Nb2HfSi2(100) surface (#127), film 10.2 angstroms in thickness
functional: PET-OMAD-S (machine-learned potential)
specific surface energy: 2.55 J m⁻²

SnY2N(10-10) surface (#194), film 15.1 angstroms in thickness
functional: HSE06 hybrid DFT
remark: doubtful: it includes the strain energy of another functional's geometry
specific surface energy: 1.51 J m⁻²

La2PtGa (P21/m), (010) surface, 8.6 Å film
functional: HSE06 hybrid DFT
remark: doubtful: it includes the strain energy of another functional's geometry
specific surface energy: 0.93 J m⁻²

Zn2La3(110) surface (#139), film 7.9 angstroms in thickness
functional: DFT-LDA
remark: doubtful: it includes the strain energy of another functional's geometry
specific surface energy: 0.90 J m⁻²

PtLi2O3(010) surface (#12), film 9.0 angstroms in thickness
functional: SevenNet-0+D3(BJ) (machine-learned potential)
specific surface energy: 2.25 J m⁻²

Ru4CaGe6(100) surface (#121), film 9.7 angstroms in thickness
functional: vdW-DF3-opt1
remark: doubtful: it includes the strain energy of another functional's geometry
specific surface energy: 2.00 J m⁻²

Co2CaSiP(100) surface (#107), film 5.7 angstroms in thickness
functional: HSE06 hybrid DFT
remark: doubtful: it includes the strain energy of another functional's geometry
specific surface energy: 1.81 J m⁻²

Sn3Pb3SeTe5(110) surface (#10), film 7.7 angstroms in thickness
functional: mBEEF
remark: doubtful: it includes the strain energy of another functional's geometry
specific surface energy: 0.24 J m⁻²

BiScSe3(010) surface (#11), film 5.9 angstroms in thickness
functional: HSE06 hybrid DFT
specific surface energy: 0.61 J m⁻²

CdHg4S2Se3 (Imm2), (100) surface, 4.3 Å film
functional: DFT-LDA
remark: doubtful: it includes the strain energy of another functional's geometry
specific surface energy: 0.29 J m⁻²

LiBa2RuO6 (Fm-3m), (110) surface, 11.3 Å film
functional: r2SCAN meta-GGA
specific surface energy: 0.70 J m⁻²

Ti4MoBi (C2/m), (010) surface, 3.4 Å film
functional: HSE06 hybrid DFT
remark: doubtful: it includes the strain energy of another functional's geometry
specific surface energy: 1.96 J m⁻²

CaBaSb(001) surface (#129), film 17.6 angstroms in thickness
functional: r2SCAN meta-GGA
specific surface energy: 0.28 J m⁻²

GaAu5Sr(100) surface (#119), film 3.6 angstroms in thickness
functional: HSE06 hybrid DFT
remark: doubtful: it includes the strain energy of another functional's geometry
specific surface energy: 0.82 J m⁻²

Pd3W(100) surface (#59), film 6.8 angstroms in thickness
functional: DFT (PBEsol)
specific surface energy: 2.19 J m⁻²

W2VSi6(001) surface (#21), film 19.3 angstroms in thickness
functional: HSE06 hybrid DFT
remark: doubtful: it includes the strain energy of another functional's geometry
specific surface energy: 2.36 J m⁻²

CoTi4(100) surface (#87), film 7.0 angstroms in thickness
functional: HSE06 hybrid DFT
remark: doubtful: it includes the strain energy of another functional's geometry
specific surface energy: 2.18 J m⁻²

PdZr6Se2(10-10) surface (#189), film 6.4 angstroms in thickness
functional: DFT (PBEsol)
specific surface energy: 1.44 J m⁻²

Pb4AsI5(010) surface (#12), film 8.9 angstroms in thickness
functional: LAK
remark: doubtful: it includes the strain energy of another functional's geometry
specific surface energy: 0.20 J m⁻²

Y3Ag2In (P4/mmm), (110) surface, 7.6 Å film
functional: HSE03
remark: doubtful: it includes the strain energy of another functional's geometry
specific surface energy: 1.04 J m⁻²

RuSr2KO5(010) surface (#71), film 9.1 angstroms in thickness
functional: DFT (PBEsol)
remark: not the ground state; doubtful
specific surface energy: 0.95 J m⁻²

LaRhAgGa2 (P4/nmm), (100) surface, 4.3 Å film
functional: PET-OMAD-S (machine-learned potential)
specific surface energy: 1.02 J m⁻²

Ru2TaGe(100) surface (#139), film 8.3 angstroms in thickness
functional: HSE06 hybrid DFT
remark: doubtful: it includes the strain energy of another functional's geometry
specific surface energy: 2.63 J m⁻²

SnCdTlKTe4(010) surface (#23), film 12.6 angstroms in thickness
functional: r2SCAN meta-GGA
specific surface energy: 0.18 J m⁻²

Co2La(11-20) surface (#191), film 3.9 angstroms in thickness
functional: HSE06 hybrid DFT
remark: doubtful: it includes the strain energy of another functional's geometry
specific surface energy: 1.03 J m⁻²

NiHf2C(001) surface (#63), film 10.1 angstroms in thickness
functional: MACE-MPA-0 (machine-learned potential)
specific surface energy: 2.19 J m⁻²

PdAuIn2 (P-3m1), (10-10) surface, 3.6 Å film
functional: HSE06 hybrid DFT
remark: doubtful: it includes the strain energy of another functional's geometry
specific surface energy: 0.75 J m⁻²

Hf4SbAsP2(11-20) surface (#187), film 5.6 angstroms in thickness
functional: PET-OMAD-S (machine-learned potential)
specific surface energy: 1.76 J m⁻²

PtLa(110) surface (#225), film 16.8 angstroms in thickness
functional: CHGNet 0.3.0 (machine-learned potential)
specific surface energy: 0.69 J m⁻²

ZnBi2F8 (C2/m), (010) surface, 11.0 Å film
functional: r2SCAN meta-GGA
specific surface energy: 0.44 J m⁻²

Ga3Zn6Sr2(10-10) surface (#189), film 13.3 angstroms in thickness
functional: HSE06 hybrid DFT
remark: doubtful: it includes the strain energy of another functional's geometry
specific surface energy: 0.71 J m⁻²

Pt4RhV5(110) surface (#123), film 7.6 angstroms in thickness
functional: DFT (PBEsol)
specific surface energy: 3.02 J m⁻²